LaRu (Pm-3m, No. 221) (no spin) was studied in GGA-PBE, where its mean atomic volume equals 22.6 A^3/atom. Be₄Te₃Se (Pmn2₁, No. 31) was studied in DD-RSH-CAM, where its computed Eg (DD-RSH-CAM) equals 3.33 eV. Within r²SCAN, NaYF4 (P4/nbm) is found to have a computed min. direct gap of 7.90 eV. Within r²SCAN, NdTmS₃ (Cmcm, No. 63) is found to have a density of 5.84 g/cm^3 and a formation energy with respect to competing phases of -6 meV/atom. Ga₂SeS (P-3m1, No. 164) was studied in r2SCAN+D4, where its mean atomic volume equals 23.1 A^3/atom. magnesium-doped GaN with a dopant concentration of 10^19 cm⁻³, grown at 1400 °C and anion share 1 was studied in VASP (PBEsol with hybrid band edges), where its acceptor transition level relative to the VBM equals 0.529 eV. ZnBeS₂ (P-4m2, No. 115) was studied in r²SCAN, where its density equals 3.40 g/cm^3, its formation energy with respect to competing phases equals 32 meV/atom and its E_coh per atom equals 3.86 eV atom⁻¹. The (0001) surface of Sn2GeS6 (P-31m) was studied in r2SCAN+rVV10, where its ionization energy (IE) calculated with a semilocal XC functional equals 6.93 eV and its E_vac − E_CBM (semilocal DFT) equals 5.41 eV.